DFT results

Q: What does DFT (LDA) give for zinc-blende SiGe (+1.6% (001) biaxial strain)?
A: The energy difference ΔE with respect to the unstrained lattice is 4.991 meV atom⁻¹ and the direction-averaged in-plane stress σip (positive for tension) is 2.404 GPa.

Task: estimate the GFN1-xTB (tight binding) result for fluorite-type cobalt disilicide (space group Fm-3m, no. 225) (+0.8% (001) biaxial strain).
Answer: energy difference ΔE with respect to the unstrained lattice 0.921 meV atom⁻¹ and direction-averaged in-plane stress σip (positive for tension) 1.301 GPa